First-principles data

Within transition-state theory on HSE06-D3(BJ)//r2SCAN+rVV10 with a CCSD(T) cluster correction, the etch step (*O)Si(OH)3 + H2O(g) → *OH + Si(OH)4(g) (H2O breaking the last Si-O back bond; once the site has reacted with 2 H2O) on amorphous SiO2 with 1.4 free OH per nm² (at the Si that starts bonded to O at 1.61, O at 1.63, O at 1.63 and O at 1.63 Å, whose 1.63 Å bond breaks, 1.45 nm² cell) (remark: r2SCAN+rVV10 missed its lab check on barriers; one patch of a glass that a learned potential made; one site of one small amorphous model; the reference surface relaxed to a lower form; the surface is metastable, as it has a lower form) is found to have a log10 of the rate of crossing the barrier in s⁻¹ (from the gas at 1 Torr, per free site, 25 °C) of -16.7, a log10 of the rate of crossing the barrier in s⁻¹ (from the gas at 1 Torr, per free site, 250 °C) of -8.9, a log10 of the rate of crossing the barrier in s⁻¹ (from the gas at 1 Torr, per free site, 600 °C) of -4.7, a log10 of the rate constant of crossing the barrier in s⁻¹ (from the adsorbed state, 25 °C) of -16.1, a log10 of the rate constant of crossing the barrier in s⁻¹ (from the adsorbed state, 250 °C) of -4.2 and a log10 of the rate constant of crossing the barrier in s⁻¹ (from the adsorbed state, 600 °C) of 2.1.